First-principles data

HSE03 run on Pd2AuAg2In2 (C2/m), (100) surface, 9.1 Å film (remark: doubtful: the cells may differ in a second way, such as a distortion that only some of them made, so their differences needn't come from the stated change) finished: work function = 4.04 eV
r2SCAN+SOC run on Hf3TaRh2 (P4/mmm), (110) surface, 6.9 Å film finished: work function = 4.16 eV
HSEsol run on monoclinic HfTaS3Se (Pm), 2D form, 2 layers (remark: doubtful) finished: work function = 5.24 eV
DFT-PBEsol run on trigonal MnCo (P-3m1), (10-10) surface, 6.3 Å film (remark: doubtful) finished: work function = 4.79 eV
DFT-HSE06 run on FeAu4, (101) film, about 8 Å thick ({551} on the underlying cubic axes) finished: work function = 4.87 eV
DFT-PBEsol run on V4Ru3Co (P4/mmm), (110) surface, 10.5 Å film finished: work function = 4.68 eV
MVS run on trigonal Ba2MgSn6 (P-3m1), (10-10) surface, 6.0 Å film finished: work function = 3.23 eV
DFT-r2SCAN run on hexagonal BaGeAs (P-6m2), (11-20) surface, 13.7 Å film finished: work function = 3.32 eV
DFT-PBEsol run on monoclinic Ca2Pd2Au3 (C2/m), (001) surface, 12.8 Å film finished: work function = 4.50 eV
DFT-PBEsol run on orthorhombic Ta2SnSe4 (Imm2), (100) surface, 5.1 Å film finished: work function = 4.56 eV
DFT-r2SCAN run on trigonal Ag2AuIn (P3m1), (11-20) surface, 4.5 Å film finished: work function = 4.45 eV
DFT-HSE06 run on trigonal Sr6Rh2Ag (P-31m), (11-20) surface, 14.7 Å film finished: work function = 2.41 eV
DFT-r2SCAN run on monoclinic Sc5Co2 (C2/c), (001) surface, 6.3 Å film finished: work function = 3.30 eV
DFT-HSE06 run on tetragonal Pt4Cu (I4/m), (101) surface, 9.8 Å film finished: work function = 5.10 eV
AM05 run on tetragonal NiAuIn4 (P4/mmm), (101) surface, 3.7 Å film finished: work function = 3.79 eV
DFT-PBEsol run on Ta2W, (001) film, about 10 Å thick, with Ti for the outermost Ta finished: work function = 3.32 eV
HSEsol run on rhombohedral Ta7Cr6 (R-3m), (10-11) surface, 12.6 Å film finished: work function = 4.16 eV
optB88-vdW run on ScHfZnIn (P4mm), (110) surface, 6.7 Å film finished: work function = 3.53 eV
DFT (LDA) run on tetragonal SrAu2ZnSn (I-4m2), (100) surface, 11.0 Å film finished: work function = 4.09 eV
rev-vdW-DF2 run on tetragonal RuCuAl4 (P4/nbm), (101) surface, 11.7 Å film finished: work function = 4.80 eV
DFT-PBEsol run on monoclinic NiPS (P2_1/c), (010) surface, 5.5 Å film finished: work function = 5.26 eV
HSEsol+SOC run on tetragonal BaRuP (P4/nmm), (100) surface, 8.1 Å film finished: work function = 3.06 eV
DFT-PBEsol run on tetragonal Y3PSb2 (I4/mmm), (001) surface, 8.9 Å film finished: work function = 4.30 eV
optPBE-vdW run on SrPd2Al (R-3m), (11-20) surface, 8.7 Å film finished: work function = 3.80 eV